| Compound | Symmetry | Case | Theory | Remark | Surface energy relative to the bulk and H2 molecules [J/m²] |
|---|---|---|---|---|---|
| zinc-blende SiGe | F-43m | (110) surface, 7.9 Å film, hydrogen-capped | WC | doubtful: it includes the strain energy of another functional's geometry | 0.250 |
| 3C-carborundum(110) slab | - | 9.3 Å film, hydrogen-capped | rSCAN | doubtful: it includes the strain energy of another functional's geometry | -0.113 |
| hexagonal GeSn(10$\bar{1}$0) slab | P6$_3$mc | 11.2 Å film, hydrogen-capped | DFT-LDA | doubtful: it includes the strain energy of another functional's geometry | 0.339 |
| diamond-cubic germanium(001) slab | - | 5.7 Å film, hydrogen-capped | DFT (PBEsol) | - | 0.596 |
| orthorhombic GeSi$_5$(010) slab | Imm2 | 17.4 Å film, hydrogen-capped | r2SCAN meta-GGA | doubtful: it includes the strain energy of another functional's geometry | 0.150 |
| SnSiGe2 | Fmm2 | (010) surface, 14.8 Å film, hydrogen-capped | PBE+D3 | doubtful: it includes the strain energy of another functional's geometry | 0.574 |
| SnSi2 | I41/amd | (101) surface, 12.0 Å film, hydrogen-capped | AM05 | doubtful: it includes the strain energy of another functional's geometry | 0.130 |
| rhombohedral GeSi$_3$(11$\bar{2}$0) slab | R3m | 3.9 Å film, hydrogen-capped | DFT (PBE) | doubtful: it includes the strain energy of another functional's geometry | 0.075 |
| α-elemental tin(001) slab | Fd$\bar{3}$m | 11.4 Å film, hydrogen-capped | DFT (PBEsol) | - | 0.634 |
| monoclinic GeSi$_2$(001) slab | C2/c | 16.2 Å film, hydrogen-capped | PET-OMat-S (machine-learned potential) | - | 0.105 |
| R8 elemental silicon(10$\bar{1}$0) slab | R$\bar{3}$ | 3.4 Å film, hydrogen-capped | r2SCAN meta-GGA | doubtful: it includes the strain energy of another functional's geometry | -0.012 |
| rhombohedral Si$_3$Sn(11$\bar{2}$0) slab | R3m | 6.1 Å film, hydrogen-capped | DFT-LDA | doubtful: it includes the strain energy of another functional's geometry | 0.096 |